First-principles data

When an O atom (of a hydroxyl; neighbours Ga at 1.91 Å (which has 5 O), Ga at 1.91 Å (6 O); H at 0.971 Å; 0.97 Å from the defect) at interstitial H (charge +1; as a hydroxyl; nearest metals Ga at 2.3 Å, Ga at 2.4 Å, Ga at 2.7 Å, Ga at 2.9 Å and Ga at 3.1 Å) in amorphous ternary oxide containing gallium and zinc in a mole ratio of 5 to 1 is calculated with r2SCAN with half a core hole (remark: such values missed their lab check; a learned potential made the glass), the shift of the onset of the O K-edge absorption (relative to the same atom without the defect) is 3.01 eV and the shift of the centroid of the O K-edge absorption (relative to the same atom without the defect) is 1.53 eV.
We ran r2SCAN with half a core hole on an O atom (neighbours In at 2.06 Å (which has 5 O), Zn at 2.10 Å (4 O), Zn at 2.15 Å (5 O), In at 2.29 Å (5 O); 2.8 Å from the defect) at an O vacancy (charge +2; the missing O was bonded to 2 In and 1 Zn; nearest metals Zn at 2.3 Å, In at 2.5 Å, In at 2.9 Å, Zn at 3.2 Å and In at 3.2 Å) in amorphous ternary oxide containing indium and zinc in a mole ratio of 5 to 1 (remark: such values missed their lab check; a learned potential made the glass) and found that its shift of the onset of the O K-edge absorption (relative to the same atom without the defect) is -0.15 eV and its shift of the centroid of the O K-edge absorption (relative to the same atom without the defect) is -0.03 eV.
When an O atom (neighbours In at 2.13 Å (which has 5 O), In at 2.22 Å (5 O), In at 2.25 Å (5 O), In at 2.31 Å (6 O); 2.76 Å from the defect) at an O vacancy (charge +2; the missing O was bonded to 3 In; nearest metals In at 2.2 Å, In at 2.2 Å, In at 2.8 Å, In at 3.3 Å and In at 3.6 Å) in amorphous ternary oxide containing indium and zinc in a mole ratio of 2 to 1 is calculated with r2SCAN with a full core hole (remark: such values missed their lab check; a learned potential made the glass; includes a lasting rearrangement of the glass), the shift of the onset of the O K-edge absorption (relative to the same atom without the defect) is -0.55 eV and the shift of the centroid of the O K-edge absorption (relative to the same atom without the defect) is 0.05 eV.
We ran r2SCAN with half a core hole on an O atom (of a hydroxyl; neighbours Ga at 1.98 Å (which has 4 O), In at 2.24 Å (5 O), In at 2.31 Å (6 O); H at 1.031 Å; 1.03 Å from the defect) at interstitial H (charge +1; as a hydroxyl; nearest metals In at 2.6 Å, In at 2.7 Å, Ga at 2.7 Å, In at 2.8 Å and In at 3.0 Å) in amorphous In-Ga-Zn oxide (In:Ga:Zn = 2:1:2) (remark: such values missed their lab check; a learned potential made the glass) and found that its shift of the onset of the O K-edge absorption (relative to the same atom without the defect) is 1.48 eV and its shift of the centroid of the O K-edge absorption (relative to the same atom without the defect) is 1.54 eV.